First-principles data

At the r²SCAN-D4//ωB97X-D3(BJ) level, the gas-phase dissociative ionization e⁻ + Y(NMe2)2(OH) → Y(NMe2)2⁺ + OH + 2 e⁻ (remark: not checked against measurements) shows a thermochemical threshold at 0 K of 10.33 eV.
According to r²SCAN-D4//ωB97X-D3(BJ), the gas-phase dissociative electron attachment e⁻ + SbMe2(NEtMe) → SbMe2⁻ + NEtMe (remark: not checked against measurements) has a thermochemical threshold at 0 K of 1.19 eV.
According to PBE0-D3(BJ)//ωB97X-D3(BJ), the gas-phase dissociative ionization e⁻ + Hf(NMe2)3(OiPr) → Hf(NMe2)2(OiPr) + NMe2⁺ (rearranged) + 2 e⁻ (remark: not checked against measurements) has a thermochemical threshold at 0 K of 9.79 eV.
According to PBE0-D3(BJ)//ωB97X-D3(BJ), the gas-phase dissociative electron attachment e⁻ + TiH(vinyl)3 → TiH(vinyl)2 + C2H3⁻ (remark: not checked against measurements) has a thermochemical threshold at 0 K of 2.21 eV.
At the CCSD(T)//ωB97X-D3(BJ) level, the gas-phase dissociative electron attachment e⁻ + Mg(NH2)(NEt2) → Mg(NEt2)⁻ + NH2 (remark: not checked against measurements) shows a thermochemical threshold at 0 K of 2.56 eV.
At the ωB97M-V//ωB97X-D3(BJ) level, the gas-phase dissociative ionization e⁻ + BCpMe2 → BMe2⁺ + Cp + 2 e⁻ (remark: not checked against measurements) shows a thermochemical threshold at 0 K of 9.55 eV.
At the CCSD(T)//ωB97X-D3(BJ) level, the gas-phase ion-pair formation e⁻ + GaMe(NEt2) → Ga(NEt2)⁺ + CH3⁻ + e⁻ (remark: not checked against measurements) shows a thermochemical threshold at 0 K of 8.39 eV.
At the ωB97M-V//ωB97X-D3(BJ) level, the gas-phase ion-pair formation e⁻ + Hf(NMe2)3(NSi2H6) → Hf(NMe2)3⁺ + NSi2H6⁻ + e⁻ (remark: not checked against measurements) shows a thermochemical threshold at 0 K of 7.46 eV.
At the B2GP-PLYP-D3(BJ)//ωB97X-D3(BJ) level, the gas-phase dissociative ionization e⁻ + TeH(NiPr2) → Te(NiPr2) + H⁺ + 2 e⁻ (remark: not checked against measurements) shows a thermochemical threshold at 0 K of 15.89 eV.
According to CCSD(T)//ωB97X-D3(BJ), the gas-phase dissociative electron attachment e⁻ + Mo(MeCp)(NO) → Mo(MeCp) + NO⁻ (remark: not checked against measurements; some of this molecule's thresholds have a large triples correction; a ground state's spin is unsure; spin-contaminated) has a thermochemical threshold at 0 K of 3.64 eV.
According to B2GP-PLYP-D3(BJ)//ωB97X-D3(BJ), the gas-phase dissociative ionization e⁻ + CrO2H(NMe2) → Cr(O)H(NMe2) + O⁺ + 2 e⁻ (remark: not checked against measurements; the double hybrid and the other functionals disagree; spin-contaminated) has a thermochemical threshold at 0 K of 20.45 eV.
At the CCSD(T)//ωB97X-D3(BJ) level, the gas-phase dissociative electron attachment e⁻ + SeMe(NHtBu) → Se(NHtBu)⁻ + CH3 (remark: not checked against measurements) shows a thermochemical threshold at 0 K of 0.83 eV.
According to PBE0-D3(BJ)//ωB97X-D3(BJ), the gas-phase dissociative electron attachment e⁻ + TaF4(NiPr2) → TaF3(NiPr2)⁻ (rearranged) + F (remark: not checked against measurements) has a thermochemical threshold at 0 K of 5.04 eV.
At the PBE0-D3(BJ)//ωB97X-D3(BJ) level, the gas-phase dissociative ionization e⁻ + SbH2(NEt2) → SbH2⁺ + NEt2 + 2 e⁻ (remark: not checked against measurements) shows a thermochemical threshold at 0 K of 10.62 eV.
According to B2GP-PLYP-D3(BJ)//ωB97X-D3(BJ), the gas-phase dissociative ionization e⁻ + Ge(NMe2) → Ge + NMe2⁺ (rearranged) + 2 e⁻ (remark: not checked against measurements; an atom's spin-orbit lowering may be too small) has a thermochemical threshold at 0 K of 9.00 eV.
At the r²SCAN-D4//ωB97X-D3(BJ) level, the gas-phase dissociative electron attachment e⁻ + SbCl2(NEt2) → SbCl2⁻ + NEt2 (remark: not checked against measurements; a ground state's spin is unsure) shows a thermochemical threshold at 0 K of 0.42 eV.
At the CCSD(T)//ωB97X-D3(BJ) level, the gas-phase dissociative electron attachment e⁻ + Si(SiMe3)Cl3 → Si(SiMe3)Cl2⁻ + Cl (remark: not checked against measurements) shows a thermochemical threshold at 0 K of 2.40 eV.
At the ωB97M-V//ωB97X-D3(BJ) level, the gas-phase dissociative ionization e⁻ + Ta(NtBu)(NMe2)3 → Ta(NtBu)(NMe2)2 + NMe2⁺ (rearranged) + 2 e⁻ (remark: not checked against measurements) shows a thermochemical threshold at 0 K of 9.75 eV.
According to ωB97M-V//ωB97X-D3(BJ), the gas-phase dissociative ionization e⁻ + TeCl(NMe2) → TeCl + NMe2⁺ (rearranged) + 2 e⁻ (remark: not checked against measurements) has a thermochemical threshold at 0 K of 7.68 eV.
At the PBE0-D3(BJ)//ωB97X-D3(BJ) level, the gas-phase ion-pair formation e⁻ + LaCl3(PMe3) → LaCl3⁻ + PMe3⁺ + e⁻ (remark: not checked against measurements) shows a thermochemical threshold at 0 K of 7.45 eV.
At the B2GP-PLYP-D3(BJ)//ωB97X-D3(BJ) level, the gas-phase dissociative electron attachment e⁻ + Nb(O)Et3 → Nb(O)Et2⁻ (rearranged) + C2H5 (remark: not checked against measurements; a ground state's spin is unsure) shows a thermochemical threshold at 0 K of 2.03 eV.
At the ωB97M-V//ωB97X-D3(BJ) level, the gas-phase dissociative electron attachment e⁻ + Pd(NH2)(hfac) → Pd(hfac) + NH2⁻ (hfac: hexafluoroacetylacetonato) (remark: not checked against measurements) shows a thermochemical threshold at 0 K of 1.27 eV.
According to CCSD(T)//ωB97X-D3(BJ), the gas-phase dissociative electron attachment e⁻ + GeMe2(OMe)2 → GeMe(OMe)2⁻ + CH3 (remark: not checked against measurements) has a thermochemical threshold at 0 K of 1.49 eV.
At the ωB97M-V//ωB97X-D3(BJ) level, the gas-phase dissociative ionization e⁻ + PCl2(SMe) → PCl2 + SMe⁺ (rearranged) + 2 e⁻ (remark: not checked against measurements) shows a thermochemical threshold at 0 K of 10.54 eV.
At the B2GP-PLYP-D3(BJ)//ωB97X-D3(BJ) level, the gas-phase dissociative electron attachment e⁻ + VPhCl3 → VPhCl2 + Cl⁻ (remark: not checked against measurements) shows a thermochemical threshold at 0 K of 0.15 eV.
According to CCSD(T)//ωB97X-D3(BJ), the gas-phase dissociative electron attachment e⁻ + SnCl2(NMe3) → SnCl2⁻ + NMe3 (remark: not checked against measurements) has a thermochemical threshold at 0 K of -0.35 eV.
At the CCSD(T)//ωB97X-D3(BJ) level, the gas-phase ion-pair formation e⁻ + GaMe2(NMe2) → GaMe2⁻ + NMe2⁺ (rearranged) + e⁻ (remark: not checked against measurements) shows a thermochemical threshold at 0 K of 8.26 eV.
According to PBE0-D3(BJ)//ωB97X-D3(BJ), the gas-phase dissociative ionization e⁻ + InCl2(NMe2) → InCl2 + NMe2⁺ (rearranged) + 2 e⁻ (remark: not checked against measurements) has a thermochemical threshold at 0 K of 8.09 eV.
At the B2GP-PLYP-D3(BJ)//ωB97X-D3(BJ) level, the gas-phase ion-pair formation e⁻ + Ru(vtms)(CO)3 → Ru(CO)3⁻ + SiMe3(vinyl)⁺ + e⁻ (vtms: vinyltrimethylsilane) (remark: not checked against measurements) shows a thermochemical threshold at 0 K of 9.00 eV.
According to PBE0-D3(BJ)//ωB97X-D3(BJ), dissociative electron attachment to gas-phase Cr(CO)5(NH3) producing Cr(CO)4(NH3)⁻ and CO (remark: not checked against measurements) has a thermochemical threshold at 0 K of 0.44 eV.
At the r²SCAN-D4//ωB97X-D3(BJ) level, the gas-phase dissociative electron attachment e⁻ + P(NEtMe)2(OH) → P(NEtMe)(OH) + NEtMe⁻ (remark: not checked against measurements) shows a thermochemical threshold at 0 K of 2.21 eV.
At the ωB97M-V//ωB97X-D3(BJ) level, the gas-phase dissociative ionization e⁻ + Al(OH)(Me-amd)2 → Al(OH)(Me-amd) + Me-amd⁺ (rearranged) + 2 e⁻ (Me-amd: N,N'-dimethylacetamidinato) (remark: not checked against measurements) shows a thermochemical threshold at 0 K of 13.04 eV.